DFT results

LiH6AsO6 (P3, #143) (gap: HSE06, wavelength: 589, thickness: 500) was studied in r2SCAN+rVV10, where its calculated Kane energy of the transition across the least direct gap equals 3.37 eV.
Within PBE, Au2RbCs (Fm-3m, #225) is found to have a density of 6.44 g/cm³, an energy above competing phases of 6 meV/atom and a cohesive energy of 2.19 eV/atom.
Within r2SCAN, CoRuAl2 (Fm-3m) is found to have a bulk modulus of 209 GPa.
OsLiBrF5 (P4/n, #85) was studied in r2SCAN, where its density equals 4.56 g/cm³, its energy above competing phases equals 17 meV/atom and its cohesive energy equals 4.00 eV/atom.
hexagonal LaKF4 (P-6, #174) was studied in HSE06, where its calculated least direct gap equals 9.29 eV.
VMnO4 (I-4m2, #119) was studied in r2SCAN+U, where its volume equals 10.7 Å³ per atom.
Within r2SCAN, MgZn2P2 (P63mc) is found to have an energy of formation of -0.46 eV per atom.
Y2SeS2 (Pnma, #62) was studied in r2SCAN, where its net moment equals 0.00 μB per atom.
Within PBE, Co2PrGe2 (I4/mmm, #139) (remark: 4f moments left out) is found to have a largest atomic moment of 0.33 μB, a magnetisation of 0.00 T, a size of the spin polarisation at Fermi level of 0.0 % and a lead of parallel spins over the best other order of -2 meV per magnetic atom.
Ba2LuBiO6 (Fm-3m) was studied in r2SCAN, where its net moment equals 0.00 μB per atom.
Within r2SCAN+rVV10, Tl4CsI5 (P4/m, #83) is found to have a net moment of 0.00 μB per atom.
Na2AuSb (Cmcm) was studied in PBE, where its density equals 5.73 g/cm³, its energy above competing phases equals -68 meV/atom and its cohesive energy equals 2.44 eV/atom.